Calculated properties

According to GGA-PBEsol, HfWO4 in Pmn21 (remark: doubtful: it includes the strain energy of another functional's geometry) has a heat of formation of -2.7 eV atom⁻¹.